{"compound": "Na₃WO₃F₃", "space_group": "R3", "system": "neutral Na vacancy (site 2 of 3), 30-atom cell, μi = μi(pure element)", "method": "r2SCAN", "E_f [eV]": 6.0}
{"compound": "ZrCrAlC(112̄0) surface", "space_group": "P6̄m2", "system": "6.1 Å slab", "method": "PBEsol", "total magnetic moment per atom [μB per atom]": 0.3}
{"compound": "Ba₂MgF₆(101̄0) surface", "space_group": "P3̄m1", "system": "19.9 Å slab", "method": "PBEsol", "surface energy σ [J m-2]": 0.6}
{"compound": "Sc₄As₃S", "space_group": "Cmmm", "system": "substitutional vanadium on the Sc site (next to 4 As and 2 S), 1-in-16 replacement", "method": "r2SCAN", "ΔE_sub [eV]": 2.3}
{"compound": "La2YSc", "space_group": "R3m", "system": "(11-20) surface, 5.3 Å film", "method": "HSE06", "calculated band gap [eV]": 0.0}
{"compound": "PdNiGe", "space_group": "P4/nmm", "system": "substitutional Au on the Ni site, 1-in-8 replacement", "method": "PBEsol", "mean density of states in a window of roughly ±0.4 eV centred on EF [states/eV per atom]": 0.328}
{"compound": "La₃Pt₂NiZn₃", "space_group": "P6̄2m", "method": "HSE06", "mean density of states in a window of roughly ±0.4 eV centred on EF [states/eV per atom]": 0.549}
{"compound": "CaCoS₂O₈", "space_group": "C2/m", "system": "neutral interstitial H atom, cell size N_atoms = 36", "method": "r2SCAN0", "calculated energy separation between the highest filled and lowest empty states [eV]": 1.582, "net magnetic moment of the simulation cell (spin only) [μB]": 8, "largest local magnetic moment (spin contribution) [μB]": 2.749}
{"compound": "Ba3SiCl2", "space_group": "Immm", "method": "PBEsol", "bulk modulus B0 [GPa]": 24}
{"compound": "PtAg2", "space_group": "P-3m1", "system": "(10-11) surface, 11.4 Å film", "method": "r2SCAN+SOC", "mean density of states in a window of roughly ±0.2 eV centred on EF [states/eV per atom]": 0.383}
{"compound": "Zr₃In(101̄0) surface", "space_group": "P6₃/mmc", "system": "10.8 Å slab", "method": "HSEsol", "work function [eV]": 3.3}
{"compound": "In2Ga2Al3Sb7", "space_group": "P1", "method": "r2SCAN", "calculated largest eigenvalue gap in the neighborhood of the Fermi level [eV]": 0.826, "calculated energy separation between the highest filled and lowest empty states [eV]": 0.826}
{"compound": "Ba₄PdP₂", "space_group": "I4̄2d", "system": "substitutional Ir on the Pd site, 1-in-4 replacement", "method": "HSE06", "remark": "doubtful", "net magnetic moment of the simulation cell (spin only) [μB]": 0.000, "largest local magnetic moment (spin contribution) [μB]": 0.001}
{"compound": "calcium peroxide", "space_group": "C2/c", "system": "substitutional Y on the Ca site, Y doping level: 5.56%", "method": "r2SCAN", "lattice parameter a [Å]": 7.144, "b [Å]": 3.551, "cell parameter along the c axis [Å]": 6.704, "⟨dNN⟩ (dopant site, 8-fold coordination) [Å]": 2.336, "volumetric strain based on volume per atom [%]": 0.396}
{"compound": "Hf₂ZnIn(110) surface", "space_group": "P4/mmm", "system": "8.5 Å slab", "method": "PBEsol", "work function [eV]": 4.0}
{"compound": "Ta₂Ti₃C₅(010) surface", "space_group": "Immm", "system": "8.7 Å slab", "method": "HSE06", "remark": "doubtful: it includes the strain energy of another functional's geometry", "surface energy σ [J m-2]": 1.8}